Simulation summary

| compound | symmetry | observed | method | rigidity modulus [GPa] | elastic modulus (E) [GPa] |
|---|---|---|---|---|---|
| Pt2NiSn | No. 139 | - | LDA | 63 | 174 |
| Dy2NiIr | No. 11 | - | r2SCAN | 35 | 93 |
| Sr3Ge2B6O16 | No. 2 | - | r2SCAN | 51 | 129 |
| Ni8Zn | No. 139 | - | r2SCAN+rVV10 | 99 | 259 |
| LiTiSi2O6 | C2/c | - | r2SCAN | 62 | 159 |
| Sr2NiGe3 | No. 191 | - | r2SCAN | 43 | 104 |
| Fe3Co5 | Cmmm | - | r2SCAN | 109 | 276 |
| Sc6Rh2Sn | Immm | - | r2SCAN | 36 | 96 |
| Ho2Al3 | No. 43 | - | r2SCAN | 48 | 118 |
| TaGe | No. 198 | - | r2SCAN | 99 | 253 |
| Ti5Ir | No. 65 | - | r2SCAN | 52 | 138 |
| ε-TaN | No. 189 | Young's modulus = 575.65 GPa (ε, 293 K) | r2SCAN | 199 | 497 |
| Hf3MnFe8 | No. 156 | - | r2SCAN | 89 | 225 |
| Y3SiO | No. 62 | - | r2SCAN | 56 | 139 |
| Y3SbTe2 | No. 71 | - | r2SCAN+rVV10 | 34 | 87 |
| Y3Pd4 | No. 148 | - | r2SCAN | 26 | 72 |
| Cu3PSe4 | No. 215 | - | r2SCAN | 26 | 71 |
| Ta5Ge3 | No. 140 | - | r2SCAN | 119 | 302 |
| Ir3B2 | Fdd2 | - | r2SCAN | 87 | 238 |
| BiWO4 | No. 63 | - | r2SCAN | 69 | 179 |
| Mg4O(AsO4)2 | No. 14 | - | r2SCAN | 54 | 136 |
| Y6C2N | No. 12 | - | r2SCAN+D4 | 32 | 83 |
| Zr4Ga3Ge | Imm2 | - | r2SCAN | 82 | 201 |
| K2Pb2O3 | No. 199 | - | r2SCAN | 15 | 38 |